First-principles data

compound & symmetry & system & functional & result \\
\hline
Sr$_4$SbPO & I4mm & - & r2SCAN+SOC & S$_a$ (undoped, 900 K) -275 μV/K; intrinsic Seebeck coefficient along the c axis at 900 K -777 μV/K \\
NaBeAs & P6$_3$/mmc & mobile holes (h⁺) & HSE06+SOC & Seebeck coefficient α for a doping density of 1e+18/cm³ at 300 K 450 μV/K; Seebeck coefficient α for a doping density of 1e+19/cm³ at 300 K 258 μV/K; Seebeck coefficient α for a doping density of 1e+20/cm³ at 300 K 109 μV/K; Seebeck coefficient α for a doping density of 1e+21/cm³ at 300 K 45 μV/K \\
FeVSbO6 & P42nm & - & r2SCAN+U & vibrational Helmholtz energy A$_{vib}$ at 50 K 74 meV atom⁻¹; vibrational Helmholtz energy A$_{vib}$ at 100 K 73 meV atom⁻¹; vibrational Helmholtz energy A$_{vib}$ at 200 K 67 meV atom⁻¹; vibrational Helmholtz energy A$_{vib}$ at 298 K 54 meV atom⁻¹; vibrational Helmholtz energy A$_{vib}$ at 600 K -21 meV atom⁻¹; vibrational Helmholtz energy A$_{vib}$ at 1000 K -174 meV atom⁻¹ \\
Al5C3N & P63/mmc & - & r2SCAN meta-GGA & square root of the per-axis mean-square displacement (MSD) of Al at 298 K 0.065 Å; square root of the per-axis mean-square displacement (MSD) of C at 298 K 0.063 Å; square root of the per-axis mean-square displacement (MSD) of N at 298 K 0.059 Å \\
PdAlCr$_4$S$_8$ & I$\bar{4}$m2 & - & HSE06 hybrid DFT & high-frequency dielectric constant 9.09; refr. index 3.02; double refraction 0.130; normal-incidence reflectance below the band gap 0.252; electronic polarizability 43.4 Å³ per formula unit \\
BaLaAgTe2S & Cmcm & - & r2SCAN+SOC & thermopower of the undoped material at 600 K assuming DOS-proportional scattering -583 μV/K; thermopower of the undoped material at 900 K assuming DOS-proportional scattering -462 μV/K \\
MgCdZn$_2$S$_4$ & I$\bar{4}$2m & mobile holes (h⁺) & HSE06+SOC & Seebeck coefficient α for a doping density of 1e+18/cm³ at 300 K 591 μV/K; Seebeck coefficient α for a doping density of 1e+19/cm³ at 300 K 395 μV/K; Seebeck coefficient α for a doping density of 1e+20/cm³ at 300 K 214 μV/K; Seebeck coefficient α for a doping density of 1e+21/cm³ at 300 K 83 μV/K \\
HgZn$_3$S$_4$ & P$\bar{4}$3m & mobile holes (h⁺) & r2SCAN+SOC & max. power factor/τ (T = 300 K) 19 ×10¹⁰ W/(m K² s); max. power factor/τ (T = 600 K) 52 ×10¹⁰ W/(m K² s); max. power factor/τ (T = 900 K) 89 ×10¹⁰ W/(m K² s) \\
SrBiO3 & P21/c & - & r2SCAN meta-GGA & mean static relative permittivity ε$_s$ 28.9; average polar phonon energy 48 meV; ⟨ħω_ph⟩ 31 meV \\
Cd4TeSe3 & Pmm2 & - & HSE06+SOC & S$_a$ (undoped, 600 K) -330 μV/K; S$_a$ (undoped, 900 K) -237 μV/K; Seebeck coefficient along b at zero doping and T = 600 K -979 μV/K; Seebeck coefficient along b at zero doping and T = 900 K -655 μV/K; intrinsic Seebeck coefficient along the c axis at 600 K -816 μV/K; intrinsic Seebeck coefficient along the c axis at 900 K -549 μV/K \\
NaMg(SO4)F & C2/c & - & r2SCAN meta-GGA & E$_{hull}$ 0.0 meV atom⁻¹; cohesive energy (E$_{coh}$) 4.64 eV/atom; D$_{calc}$ 2.95 g/cm3 \\
Hf$_2$GaN & P6$_3$/mmc & - & PBEsol+SOC & ω$_p$ (E ∥ a) 4.2 eV; c-axis plasma frequency 3.4 eV \\